Computed values

At the r²SCAN+rVV10 on rescaled r²SCAN geometries level, P_{i} diffusion in Al3Ni2 (P-3m1) (resting state: P_Al + kicked-out Al) (remark: not checked against measurements) shows an Em (3D diffusion, without ZPE) of 2.86 eV and an energy barrier to diffusion in 3D with zero-point vibrational energy from r2SCAN of 2.85 eV. At the DFT-r2SCAN level, Cl_{i} diffusion in Mo2C (Pbcn) (remark: not checked against measurements; the lowest interstitial has a host atom off its site, which may take a high barrier to reach; in the undisturbed crystal it would dissolve less, bind to vacancies more strongly and perhaps move faster; the small cell strains the saddle, raising its energy; reaching this path from the most stable site may cost more) shows an Em (3D diffusion, without ZPE) of 2.33 eV and an Em (3D diffusion, with ZPE) of 2.33 eV. According to PBEsol on rescaled r²SCAN geometries, Cl_{i} diffusion in TiC (Fm-3m) (resting state: Cl_C + kicked-out C) (remark: not checked against measurements; the lowest interstitial has a host atom off its site, which may take a high barrier to reach; the small cell strains the saddle, raising its energy; a lower path may have been missed) has an Em (3D diffusion, without ZPE) of 5.61 eV and an energy barrier to diffusion in 3D with zero-point vibrational energy from r2SCAN of 5.59 eV.